First-principles data

crystal; case; theory; position of the slab's highest filled level on the vacuum scale following the reaction and release of any volatile product [eV]; position of the reacted slab's lowest empty electronic state relative to E_vac after release of any product gas [eV]; difference in surface-normal dipole per cell, reacted surface without any gaseous product minus the step's starting surface (positive towards the vacuum) [e Å]
SiO2(101) (α-cristobalite, 4.9 single silanols/nm²); "reaction O-TaCl4* + H2 → O-TaHCl3* + HCl (co-reactant's ligand exchange; following O-H* + TaCl5 → O-TaCl4* + HCl; the grafted Ta is bonded to one O and one OH of the surface), 1.63 nm² cell"; r2SCAN+rVV10; -7.64; -3.89; 0.22